DFT results

r2SCAN gives Sc<sub>5</sub>BiTe<sub>4</sub> (Immm, #71) a calculated band gap of 0.00 eV. DD-r2SCANH gives C<sub>4</sub>H<sub>6</sub>O<sub>2</sub>S<sub>2</sub> (P-1, #2) (under an applied pressure of 1.5 GPa) a calculated band gap of 5.20 eV.